We ran ωB97M-V//ωB97X-D3(BJ) on the protonolysis reaction WO(CH3O)2F2(g) + CH3OH(g) → WO(CH3O)3F(g) + HF(g) and found that its Eckart tunnelling correction κ for the highest-energy TS at 100 °C is 1, its Eckart tunnelling correction κ for the highest-energy TS at 200 °C is 1, its Eckart tunnelling correction κ for the highest-energy TS at 300 °C is 1 and its Eckart tunnelling correction κ for the highest-energy TS at 400 °C is 1.

When W on Ge's site in rutile GeO2 in P42/mnm (charge +2, no free-carrier scattering, 1e20 defects/cm³) is calculated with PBEsol (partly with r2SCAN force constants) + T-matrix and Boltzmann transport (remark: the same calculation in r2SCAN missed its lab check on dopants that give free carriers; rough, as a distortion around the defect is nearly unstable), the average inverse relaxation time for phonon-defect scattering at 1.5 THz (mass term only) is 0.58 ns⁻¹, the average inverse relaxation time for phonon-defect scattering at 2 THz (mass term only) is 2.4 ns⁻¹, the average inverse relaxation time for phonon-defect scattering at 3 THz (mass term only) is 37 ns⁻¹, the average inverse relaxation time for phonon-defect scattering at 4 THz (mass term only) is 120 ns⁻¹, the average inverse relaxation time for phonon-defect scattering at 6 THz (mass term only) is 43 ns⁻¹ and the average inverse relaxation time for phonon-defect scattering at 8 THz (mass term only) is 28 ns⁻¹.